Calculated properties

Hf4InC2Bi in P-6m2; r²SCAN; density of states N(E) averaged over approximately EF ± 0.2 eV: 0.283 states/eV per atom
Ag2Cd2InGa in Pm; r2SCAN+D3(BJ)-ATM; density of states N(E) averaged over approximately EF ± 0.2 eV: 0.287 states/eV per atom